PET-OMAD-S (machine-learned potential) gives W4Si7Ge (Imm2) a formation energy of -0.4 eV per atom. HSE06 gives HfTiAg2 (P4mm) (remark: doubtful: it includes the strain energy of another functional's geometry) a formation energy of 0.0 eV per atom. PET-MAD-S 1.6+D3(BJ) (machine-learned potential) predicts that Mo3WS4Se4 (P1) has a formation energy of -0.9 eV per atom. r2SCAN predicts that IrIn2 (Fm-3m) has a formation energy of -0.3 eV per atom. r2SCAN+SOC gives TaNb2Mo5 (I4/mmm) a formation energy of -0.1 eV per atom. PBEsol predicts that CsKSe6At2 (R3) has a formation energy of -0.3 eV per atom. r2SCAN gives Ga4As3P (P-43m) a formation energy of -0.5 eV per atom. r2SCAN+D3(BJ)-ATM predicts that BiSbNb2O8 (I-4) has a formation energy of -2.2 eV per atom.